Simulation summary

Calculations on Nb1 Ti1 (space group No. 129) with r²SCAN yield a unscreened plasma energy of free electrons of 5.19 eV, a lowest plasmon of 10.29 eV, a plasmonic quality −ε1/ε2 at 633 nm of 0.38, a sunlight absorbed by an opaque piece of 34 %, a daylight through a 10 nm film of 29 % and a mean interband ε2 from 800 to 2500 nm of 54. With r²SCAN, we obtain for Ag6ZnGa2 (space group C2/m) a unscreened plasma energy of free electrons of 6.90 eV, a least unscreened plasma energy over polarisations of 6.24 eV, a plasmonic quality −ε1/ε2 at 633 nm of 1.4, a sunlight absorbed by an opaque piece of 20 %, a daylight through a 10 nm film of 28 % and a width of hyperbolic range of 0.00 eV. Calculations on Ag1 Ga2 Sr1 Zn1 (space group No. 119) with r²SCAN yield a unscreened plasma energy of free electrons of 5.78 eV, a least unscreened plasma energy over polarisations of 5.40 eV, a lowest plasmon of 11.93 eV, a plasmonic quality −ε1/ε2 at 633 nm of 0.26, a sunlight absorbed by an opaque piece of 36 % and a daylight through a 10 nm film of 31 %. Calculations on Al1 Ru4 Sc5 (space group No. 123) with r²SCAN yield a unscreened plasma energy of free electrons of 5.71 eV, a least unscreened plasma energy over polarisations of 4.62 eV, a lowest plasmon of 11.97 eV, a sunlight absorbed by an opaque piece of 43 %, a daylight through a 10 nm film of 29 % and a width of hyperbolic range of 0.00 eV. With r²SCAN, we obtain for W5Ge3 (space group I4/mcm) a unscreened plasma energy of free electrons of 3.34 eV, a lowest plasmon of 23.45 eV, a sunlight absorbed by an opaque piece of 39 %, a daylight through a 10 nm film of 21 %, a width of hyperbolic range of 0.00 eV and a mean interband ε2 from 800 to 2500 nm of 56. With r²SCAN, we obtain for Au2 Y2 Zn3 (space group No. 12) a unscreened plasma energy of free electrons of 4.18 eV, a least unscreened plasma energy over polarisations of 3.32 eV, a lowest plasmon of 12.90 eV, a plasmonic quality −ε1/ε2 at 633 nm of 0.70, a sunlight absorbed by an opaque piece of 34 % and a daylight through a 10 nm film of 33 %. With r²SCAN, we obtain for Au4 Ho1 (space group No. 87) a unscreened plasma energy of free electrons of 5.05 eV, a lowest plasmon of 11.58 eV, a plasmonic quality −ε1/ε2 at 633 nm of 0.30, a sunlight absorbed by an opaque piece of 40 %, a daylight through a 10 nm film of 23 % and a width of hyperbolic range of 0.00 eV. With r²SCAN, we obtain for N7 O1 Ti8 (space group No. 225) a unscreened plasma energy of free electrons of 4.57 eV, a lowest plasmon of 3.12 eV, a width of clear window above plasmon of 0.00 eV, a plasmonic quality −ε1/ε2 at 633 nm of 1.9, a sunlight absorbed by an opaque piece of 27 % and a daylight through a 10 nm film of 50 %.